According to r2SCAN+rVV10, an unsupported (111) nanosheet comprising 3 cationic layers of m-Hf0.5Zr0.5O2 (P21/c) (plane-by-plane Hf/Zr ordering, uncovered surfaces) (remark: not checked against measurements) has a mean bond length of O bound to 2 cations (at the surface) of 2.00 Å, a mean Bader charge of O bound to 2 cations (at the surface) of -1.26 e, a mean bond length of O bound to 3 cations (at the surface) of 2.15 Å, a mean Bader charge of O bound to 3 cations (at the surface) of -1.33 e, a mean bond length of O bound to 4 cations (at the surface) of 2.21 Å and a mean Bader charge of O bound to 4 cations (at the surface) of -1.35 e.